Ru₃ZnAl₄ [Pmmm] was studied in PET-MAD-S 1.6 (machine-learned potential), where its enthalpy of formation equals -0.7 eV/atom.
Na₂MgZrSe₄ [P2/m] was studied in vdW-DF-cx, where its directional harmonic mean hole mass ⟨1/mh*⟩⁻¹ equals 0.423 m0.
Within DFT-r2SCAN, KAgCu₂Br₄ [I222] is found to have a lowest zone-center optical phonon frequency (negative if imaginary) of 34.48 cm^-1, an average electronic part of the relative permittivity of 3.657 and a polarization-averaged long-wavelength refractive index of 1.912.
magnesium carbodiimide [R3̄m] was studied in DFT-PBEsol (remark: doubtful: two programs disagree under PBEsol), where its average κL at room temperature (isotopically pure) equals 24.30 W/m-K.
Within DFT-HSE06, BaLaCu₂Sb₂ [P3̄m1] is found to have a theoretical bandgap energy of 0.0 eV.
SnHfSi₂O₈ [P2/m] was studied in PET-OMAD-S (machine-learned potential), where its shear modulus (VRH average) equals 132.5 GPa, its modulus of elasticity (Hill average) equals 336.6 GPa, its Hill-averaged Poisson ratio equals 0.271, its polycrystalline longitudinal sound velocity equals 7.956 km s⁻¹, its polycrystalline shear wave velocity equals 4.463 km s⁻¹ and its Debye temperature from elastic constants equals 686.0 K.
Within DFT (LDA), CaSnSe₂ [P4/mmm] is found to have an atomic volume of 25 Å3/atom.
Within DFT-PBEsol, Zn₆TeS₄Se [Cm] is found to have a polycrystalline shear wave velocity of 2.541 km s⁻¹ and a Debye temperature from elastic constants of 306.5 K.